First-principles data

[r2SCAN] amorphous In-Ga oxide (In:Ga = 2:1), In atom (neighbours O at 2.10, 2.11, 2.11, 2.14 and 2.21 Å; nearest metal Ga at 3.06 Å; 2.36 Å from the defect) at an O vacancy (charge +1; the missing O was bonded to 4 In; nearest metals In at 2.1 Å, In at 2.2 Å, In at 2.4 Å, In at 2.5 Å and Ga at 3.4 Å) (remark: a learned potential made the glass; it may ionize in a larger cell; this form is never the stable one in HSE06): local s spin magnetization inside the PAW sphere = 0.013 electrons, α minus β p-electron population in the atom's PAW sphere = 0.004 electrons, spin-up minus spin-down d occupation in the atom's PAW sphere = 0.003 electrons
[r2SCAN+rVV10] borophosphosilicate glass with a 3:2:14 molar ratio of boron to phosphorus to silicon (model composition Si28B6P4O75), reaction P-O + H2 → P-H + H-O of one molecule with one P-O bond, at one 1.57 Å bond picked for a low product, with the attacked P bonded to 4 O, and the leaving O to 1 P and 1 Si at an angle of 163° to the bond (remark: the glass is a bond-switching model; the highest of 2 saddles; the H passes by way of another atom; a higher saddle may lie on the way): theoretical supercell bandgap at the Γ point in the transition state = 4.31 eV
[rev-vdW-DF2//r2SCAN+rVV10] α-cristobalite SiO2(101) with 4.9 Si-H per nm², etch step (*O)3SiH + HF(g) + NH3(g) → (*O)2SiHF + *OH + NH3(g) (HF breaking the Si-O back bond, with NH3 as the proton's relay), 1.63 nm² cell (remark: not checked against measurements): co-adsorption energy of the two reactant molecules (negative if bound) = -0.89 eV, energy of reaction for infinitely separated reactants and products = 0.15 eV, ΔE on going from isolated reactants to isolated products at the preferred site among those tested = -0.34 eV, reaction energy ΔE_r (free reactants to adsorbed products, desorption excluded) = -0.45 eV
[rev-vdW-DF2] Al(C2H5)2Cp adsorbed on Al-terminated Al3Ta(110) (remark: this method missed its lab check; some starts fell apart, so it may be short-lived): formation energy (against Al(C2H5)2Cp(g)) = -0.89 eV, formation energy relative to Al(s), CH4(g) and H2(g) = 7.74 eV
[PBEsol on HSE06 geometries] baddeleyite (zirconia), carbon-for-oxygen substitution (C_O), charge +1, spin 1/2, on the O site with 3 Zr at a mean 2.09 Å, about C1 symmetry, nucleus: Zr with 6 O at 2.05 to 2.30 Å and 1 C at 2.50 Å, 2.5 Å from the atom with the most spin (remark: this charge is never the stable one; the isotropic part lacks core polarization): axial hyperfine parameter b of ⁹¹Zr (defined by A∥ = a + 2b) = -9.49 MHz
[binary-encounter-Bethe (BEB) theory on Hartree-Fock orbitals with an ωB97M-V threshold] gaseous GaMe(OEt), name: ethoxo(methyl)gallium (remark: not checked against measurements): electron-impact ionization rate constant (Maxwellian EEDF, T_e = 2 eV) = 4.6e-16 m³/s, electron-impact ionization rate constant (Maxwellian EEDF, T_e = 3 eV) = 2.9e-15 m³/s, electron-impact ionization rate constant (Maxwellian EEDF, T_e = 5 eV) = 1.7e-14 m³/s, electron-impact ionization rate constant (Maxwellian EEDF, T_e = 10 eV) = 8.7e-14 m³/s
[r2SCAN+rVV10] freestanding GaSe monolayer with one Se atom replaced by OH (remark: such values missed their lab check): (0/+) defect level above the top of the valence band = 1.39 eV, (0/+) defect level below the bottom of the conduction band = 1.20 eV, ε(+1/0) vs. vacuum = -4.69 eV, (-/0) defect level above the top of the valence band = 1.57 eV, (-/0) defect level below the bottom of the conduction band = 1.02 eV, ε(0/-1) vs. vacuum = -4.51 eV
[CCSD(T)//ωB97X-D3(BJ)] gas-phase dissociative electron attachment e⁻ + SeCl(OiPr) → Se(OiPr) + Cl⁻ (remark: not checked against measurements): 0 K thermochemical limit for the reaction = -0.91 eV
[HSE06 ΔSCF on r2SCAN geometries] amorphous oxide of In and Ga in the atomic ratio 1:5, O atom (neighbours Ga at 1.85 Å (which has 4 O), Ga at 1.94 Å (6 O), Ga at 1.96 Å (5 O); 3.19 Å from the defect) at an O vacancy holding one H (charge +1; as H on metal; the missing O was bonded to 1 In and 3 Ga; nearest metals Ga at 2.0 Å, In at 2.3 Å, Ga at 2.4 Å, Ga at 2.9 Å and In at 3.6 Å) (remark: not checked against measurements; a learned potential made the glass; without the cell's charged background, about 0.2 eV higher per unit of positive charge): E_B(O 1s) − ⟨E_B(O 1s, defect-free film)⟩ = 0.25 eV
[PBE0-D3(BJ)//ωB97X-D3(BJ)] reaction ZrOI2(g) + e⁻ → ZrOI⁻(g) + I(g) (remark: not checked against measurements; includes a large, rough spin-orbit shift): 0 K thermochemical limit for the reaction = 2.06 eV
[B3LYP-D4/C-PCM] oxidation of the In–As bond in In(OH)2(H2O)-AsH2 (a cluster model of InAs) by aqueous H2O2 in the presence of H3O⁺, 3 further explicit waters, etchant at 1 mol/L, its parts already together, multistep oxidation (remark: this method missed its lab check; B3LYP-D4 and ωB97M-V disagree, so the saddle may be misplaced; the metal has fewer neighbors than in many solids, so may react far more easily than its film; the metal may hold too few waters; ωB97M-V's barriers on metals are below measured ones): Gibbs energy change at 25 °C on going from the structure at the foot of the ωB97M-V barrier to the one at its top = 89.1 kJ/mol
[transition-state theory on r2SCAN+rVV10] bare (100) face of TiN, reaction triazole → C2H3N3* (with its ring open; triazole = 1,2,4-triazole), 1.16 nm² cell, gas at 10 Pa (remark: this method missed its lab check on sticking probabilities; with estimated vibrations): log10(net TOF / s⁻¹) at 150 °C, without competing reactions = -0.5, log10(net TOF / s⁻¹) at 250 °C, without competing reactions = -0.1, log10(net TOF / s⁻¹) at 350 °C, without competing reactions = 0.0, log10(net TOF / s⁻¹) at 450 °C, without competing reactions = 0.0
[r2SCAN+rVV10] amorphous SiBCN (hydrogen content 8 at.%, cell composition Si28B24N54C8H10), reaction B-C + H2O → B-OH + H-C of one molecule with one B-C bond, at one 1.6 Å bond picked as typical, with the attacked B bonded to 2 N and 1 C, and the leaving C to 4 B at angles of 108°, 118° and 119° to the bond, in the product (remark: the glass is a bond-switching model): Bader charge on the attacked B atom = 2.33 e, Bader charge q(C) of the leaving atom = -1.97 e, net Bader charge on the reacting molecule's O = -1.44 e, atoms-in-molecules (AIM) net charge of the transferred hydrogen = 0.01 e
[PBEsol on r2SCAN geometries] an extra Sn atom in amorphous Ru37Ta37N26, relaxed from the largest voids, mean over sites (remark: the same calculation in r2SCAN missed its lab check; a learned potential made the glass; other atoms move most in some hops; single hops understate the barrier to diffusion): single-hop diffusion barrier, easiest hop = 2.29 eV, E_sol at the saddle point of the easiest hop, referenced to bulk Sn = 3.82 eV
[r2SCAN+rVV10] amorphous Si2N2O with surface concentrations [NH2] = 1.7 nm⁻², [OH] = 3.4 nm⁻² and [NH] = 3.4 nm⁻², etch step (*NH)2(*O)SiF + HF(g) → (*NH)(*O)SiF2 + *NH2 (HF breaking the Si-N back bond), at the Si that starts bonded to F at 1.59, O at 1.64, N at 1.69 and N at 1.71 Å, whose 1.71 Å bond breaks, 1.18 nm² cell (remark: its edge-sharing tetrahedra may be unusually reactive; one patch of a glass that a learned potential made; one site of one small amorphous model; the surface is metastable, as it has a lower form): theoretical HOMO–LUMO gap of the thin slab with the reaction products adsorbed, including surface states = 4.44 eV
[transition-state theory on rev-vdW-DF2//r2SCAN+rVV10] Si0.5Ge0.5(100) with Si–OH and Ge–H on every dimer, alternating between the two sides of the row, etch step (*Ge)(*GeH)(*Si)Si(OH) + HF(g) + H2O(g) → (*GeH)(*Si)SiF(OH) + *GeH + H2O(g) (HF breaking the Si-Ge back bond, with H2O as the proton's relay), at the Si that starts bonded to O at 1.66, Si at 2.36, Ge at 2.39 and Ge at 2.47 Å, whose 2.39 Å bond breaks, 1.22 nm² cell (remark: r2SCAN+rVV10 missed its lab check on barriers; one random arrangement of the alloy): common logarithm of the rate coefficient in s⁻¹ for crossing the barrier from the adsorbed state at 25 °C = -14.2, common logarithm of the rate coefficient in s⁻¹ for crossing the barrier from the adsorbed state at 250 °C = -2.7, common logarithm of the rate coefficient in s⁻¹ for crossing the barrier from the adsorbed state at 600 °C = 3.4